crystal	case	theory	remark	initial-state gallium 1s core-electron binding energy minus its mean value in the film without defects [eV]	initial-state contribution to the Ga 1s binding energy shift, referenced to the same atom with no defect present [eV]
amorphous InGaZnO4 (cooled at 3 K/ps)	Ga atom (bonded to 5 O; 2.67 Å from the defect) at an O vacancy (charge 0; the missing O was bonded to 1 In, 1 Ga and 2 Zn; nearest metals Zn at 1.4 Å, Zn at 1.7 Å, In at 2.3 Å, Ga at 2.7 Å and Ga at 3.1 Å)	DFT (r2SCAN)	not checked against measurements; a learned potential made the glass; includes a lasting rearrangement of the glass; with the core hole its sign may differ	0.58	0.35